Mg7NiO8 in P4/mmm was studied in r2SCAN, where its formation energy equals -2.81 eV atom⁻¹.